Computed values

Formula & Symmetry & Case & Functional & Computed energy gap [eV] & observed \\
\hline
zinc-blende InP & F-43m & -0.75% biaxial strain in the (110) plane & HSE & 1.42 & unstrained InP (zinc-blende, F-43m): band gap 1.29 eV \\
Co2HfSi2 & I4/mmm, tetragonal & (100) plane strained biaxially by -3% & HSE & 0.00 & - \\
Au2In2SeS3 & Cm, monoclinic & - & DD-PBE0 & 3.06 & - \\
La3RuZn2 & P4/mmm, tetragonal & biaxially strained by -2.4% in the (001) plane, cell otherwise fixed & LAK & 0.00 & - \\
Au2CuPS4 & I-4, tetragonal & - & DD-RSH-CAM & 1.47 & - \\
CaN2Cl2 & C2/m, monoclinic & (001) plane strained biaxially by +2.4% & GW (G₀W₀@PBEsol) & 9.34 & - \\
Cs2ThBr5I & I4mm, tetragonal & uniaxially strained by -0.8% along [100] & HSE & 4.86 & - \\
polar orthorhombic hafnium oxide & Pca21, orthorhombic & - & vdW-DF3-opt2 & 4.37 & HfO2 (phase not stated): band gap 5.68 eV (approximate value) \\